DFT results

HSE gives Mg4Zn3CdTe8 (space group C2) a formation energy of -0.8 eV/atom.
HSE predicts that Mg3Y3Pt2Al (space group P-62m) (remark: doubtful: it includes the strain energy of another functional's geometry) has a formation energy of -0.8 eV/atom.
GGA-PBEsol gives PtCu2 (space group P-3m1) a formation energy of -0.1 eV/atom.
PET-OMat-S (machine-learned potential) gives TiMo (space group Pmmn) a formation energy of -0.1 eV/atom.
AM05 gives Au2ZnAgPd4In4 (space group Cm) (remark: doubtful: it includes the strain energy of another functional's geometry) a formation energy of -0.3 eV/atom.
BLYP gives Zr5Ti3O4 (space group Cm) (remark: doubtful: it includes the strain energy of another functional's geometry) a formation energy of -1.8 eV/atom.
rev-vdW-DF2 predicts that H2HgNBr (space group Pmma) has a formation energy of -0.3 eV/atom.
GGA-PBEsol gives Ga5NPAs3 (space group Imm2) a formation energy of -0.2 eV/atom.
HSE predicts that Sr2YCu3O6 (space group P4/mmm) (remark: doubtful: it includes the strain energy of another functional's geometry) has a formation energy of -1.9 eV/atom.
GGA-PBEsol gives HfIrSn (space group F-43m) a formation energy of -0.7 eV/atom.
HSE predicts that CaAg4P2 (space group P42/mnm) (remark: doubtful: it includes the strain energy of another functional's geometry) has a formation energy of -0.3 eV/atom.
MACE-MPA-0 (machine-learned potential) gives CrPd4Au4 (space group I4/mmm) (remark: not the ground state) a formation energy of -0.1 eV/atom.
GGA-PBEsol gives AgCu6 (space group Immm) a formation energy of 0.0 eV/atom.
r²SCAN predicts that BaAgSbSe3 (space group P21/m) (remark: doubtful: it includes the strain energy of another functional's geometry) has a formation energy of -0.9 eV/atom.
r²SCAN gives Sc6Ga2O (space group Fm-3m) a formation energy of -1.1 eV/atom.
HSE predicts that ZrAgAl (space group P6_3/mmc) (remark: doubtful: it includes the strain energy of another functional's geometry) has a formation energy of -0.3 eV/atom.